Computed values

Formula & Symmetry & System & Method & Ionization potential (IP) [eV] \\
\hline
NaBH4 & P42/nmc & (001) surface, 5.8 Å film & DFT-r2SCAN & 7.12 \\